TaS2 [R-3m], Ga substituting for Ta, 1 in 8 by r2SCAN+D3(BJ) -> density of states within about 0.4 eV of the Fermi level 0.396 states/eV per atom
LaRu2SiAs [I4mm], neutral Ru vacancy, 25-atom cell by HISS -> density of states within about 0.4 eV of the Fermi level 0.336 states/eV per atom
CuAgGe2P2S2 [Pm] by r2SCAN -> density of states within about 0.4 eV of the Fermi level 0.101 states/eV per atom, energy of mixing from CuGePS and AgGePS in the R3m structure 20.51 meV/atom
TiMn2Ge [Fm-3m], Ta substituting for Ti, 1 in 8 by PBEsol -> density of states within about 0.4 eV of the Fermi level 0.790 states/eV per atom, spin polarisation near the Fermi level -69.61 %, net spin moment of the cell 14.54 μB, largest spin moment on one atom 1.131 μB
Ti2Mo2AlC3 [P3m1] by vdW-DF2 -> density of states within about 0.4 eV of the Fermi level 0.424 states/eV per atom
EuLaI4 [C2/c] by PBEsol (remark: doubtful) -> density of states within about 0.4 eV of the Fermi level 0.640 states/eV per atom
BaPt2Al2 [Cmme], Hg substituting for Al (4-fold site), 1 in 12 by r2SCAN+SOC -> density of states within about 0.4 eV of the Fermi level 0.502 states/eV per atom
U2SbN2 [I4/mmm] by HSE06 -> density of states within about 0.4 eV of the Fermi level 0.392 states/eV per atom, spin polarisation near the Fermi level 79.16 %, largest spin moment on one atom 1.302 μB